With DFT-PBEsol, we obtain for Al1 As1 P1 Sc1 (R3m, no. 160) (-1% biaxial strain in the (11-20) plane) a calculated band-gap energy of 0.85 eV.

Calculations on elpasolite Cs2KCuF6 with PBEsol+SOC yield a magnetic moment per atom of 0.20 μ_B/atom.

Calculations on Cs2HgCl (Cmcm) with DFT (r2SCAN) yield a cell volume per atom of 47.5 Å3/atom.

Calculations on Ag3CuAl6 (P-3m1) with DFT (LDA) yield a DOS within ~0.2 eV of E_F of 0.266 states/eV per atom.